Formula & System & Method & Remark & Infrared intensity I⊥ (per cell, field perpendicular to the surface plane) [km/mol] \\
\hline
otherwise H-passivated (110) surface of Si & band of the Si-H stretch of SiH3 bonded to Ge (one mode per cell) at the reacting site before the step SiH3* → SiH* + H2(g) (at two bonded surface atoms (Ge-SiH3 and Ge-H)), 1.3 nm² supercell & r²SCAN+rVV10 & not checked against measurements; this method's intensities are noisy on Si and Ge, and weak ones by twofold or more & 0.1 \\